First-principles data

1. vapor-phase exchange reaction [Sb(N(CH$_{3}$)$_{2}$)3] + AlH$_{3}$ → [SbH(N(CH$_{3}$)$_{2}$)2] + AlH$_{2}$(N(CH$_{3}$)$_{2}$): transition-state theory with Eckart tunneling on ωB97M-V//ωB97X-D3(BJ) (remark: not checked against measurements; in ωB97M-V at 300 °C it's limited by collisions, so only an upper bound; overstated, as the saddle lies below the reactants; the pair may be trapped as a complex) base-10 logarithm of the high-pressure-limit probability of reaction per collision at 100 °C 0.0, base-10 logarithm of the high-pressure-limit probability of reaction per collision at 200 °C 0.0, base-10 logarithm of the high-pressure-limit probability of reaction per collision at 300 °C 0.0, base-10 logarithm of the high-pressure-limit probability of reaction per collision at 400 °C 0.0